DFT results

- Al<sub>2</sub>InN<sub>3</sub> in Cm, no. 8, neutral missing Al atom (site 2 of 4), 36-atom supercell, referenced to the pure elements: SevenNet-0 (machine-learned potential) defect formation energy 9.12 eV